compound, symmetry, case, functional, remark, result
tetragonal NiCo2Ta, "P4/mmm, tetragonal", "neutral antisite Co on the Ni sublattice, calculated in a cell of 32 atoms", DFT (PBEsol), -, density of states within about 0.4 eV of the Fermi level 0.773 states/eV per atom; spin polarisation near the Fermi level -28.33 %; net spin moment of the cell 6.8 μB; largest spin moment on one atom 0.461 μB
orthorhombic Pd3Te2, "Cmcm, orthorhombic", "Cd dopant on a Pd site (9-fold site), 8.33% Cd doping", TM, -, density of states within about 0.4 eV of the Fermi level 0.498 states/eV per atom
ScZrTiAl, P4/nmm, -, DFT (PBEsol), -, density of states within about 0.4 eV of the Fermi level 1.008 states/eV per atom
cubic Sc4Si3, "I-43d, cubic", "C dopant on a Si site, 1 out of 12", r2SCAN+SOC, -, density of states within about 0.4 eV of the Fermi level 0.428 states/eV per atom
monoclinic MnScLi2Se4, "P2/m, monoclinic", "neutral Sc vacancy, calculated in a cell of 32 atoms", r2SCAN+rVV10, -, density of states within about 0.4 eV of the Fermi level 0.376 states/eV per atom; spin polarisation near the Fermi level 56.81 %; net spin moment of the cell 13.13 μB; largest spin moment on one atom 3.812 μB
tetragonal Al4IrYSi2, "P4/mmm, tetragonal", "Fe dopant on an Al site, 1 out of 16", r2SCAN meta-GGA, -, density of states within about 0.4 eV of the Fermi level 0.263 states/eV per atom; spin polarisation near the Fermi level -1.41 %; net spin moment of the cell 2.386 μB; largest spin moment on one atom 2.648 μB
tetragonal Bi4GaCa2, "I4/mmm, tetragonal", -, DFT (PBEsol), doubtful, density of states within about 0.4 eV of the Fermi level 0.424 states/eV per atom
NbCoAl, I4mm, -, LDA (VWN), -, density of states within about 0.4 eV of the Fermi level 0.946 states/eV per atom; largest spin moment on one atom 0.000 μB
rhombohedral GaZr2C, "R3m, rhombohedral", "Ge dopant on a Ga site, 1 out of 7", vdW-DF2, -, density of states within about 0.4 eV of the Fermi level 0.430 states/eV per atom
orthorhombic ZnCs2Cl3F2, "Amm2, orthorhombic", -, DFT-LDA, doubtful: it relaxed to a cell whose proportions differ from the given one's by over 8%, density of states within about 0.4 eV of the Fermi level 0.735 states/eV per atom; energy of mixing from Cs2ZnF5 and Cs2ZnCl5 in the P4/mmm structure -12.17 meV/atom
orthorhombic Al6AgNiRu2, "Amm2, orthorhombic", "neutral Ru vacancy (next to 9 Al, 1 Ni and 4 Ru), calculated in a cell of 30 atoms", optB86b-vdW, -, density of states within about 0.4 eV of the Fermi level 0.276 states/eV per atom
monoclinic Ni2MnPt6Fe3, "C2/m, monoclinic", -, DFT (PBEsol), not the ground state, density of states within about 0.4 eV of the Fermi level 0.989 states/eV per atom; spin polarisation near the Fermi level -35.67 %; shear modulus (Hill average) 100.1 GPa; Young's modulus (Hill average) 261.7 GPa; highest zone-centre vibration of the computed cell 259.5 cm⁻¹; largest spin moment on one atom 3.288 μB